Computed values

Calculations on Ga1 In1 Se1 Te1 (R3m, #160) with HSE06 yield a calculated bandgap of 1.2 eV.
Calculations on Bi2 Li2 Na2 Sr1 (R3̄m, #166) with an independent-particle absorption spectrum (r²SCAN, shifted to HSE06+D3's gap) yield a calculated blueshift of the optical absorption onset from the electronic band gap of 0.25 eV.
With r²SCAN, we obtain for Ag6 Y1 Zn6 (Immm, #71) a cell volume per atom of 17 Å3/atom.
Calculations on Cd6 I3 In1 Sb4 (I4̄m2, #119) with r²SCAN+rVV10 yield a theoretical density of 5.37 g/cm³, an energy above the convex hull of competing phases of 46 meV atom⁻¹ and an atomization energy per atom of 2.12 eV per atom.
Calculations on Ca3 Ga2 Pt2 (Pbcm, #57) with r²SCAN yield a shear modulus of elasticity of 32 GPa and a Young's modulus of elasticity of 84 GPa.
With r²SCANh, we obtain for In1 N6 Pa3 (Cmc2₁, #36) a calculated bandgap of 2.6 eV.
With HSE06, we obtain for Ga1 In1 K2 Sn4 (P2₁, #4) a calculated minimum direct band gap of 0.98 eV.
With r²SCAN+rVV10, we obtain for Bi1 Te2 Tl1 (Fd3̄m, #227) a shear modulus of elasticity of 22 GPa and a Young's modulus of elasticity of 54 GPa.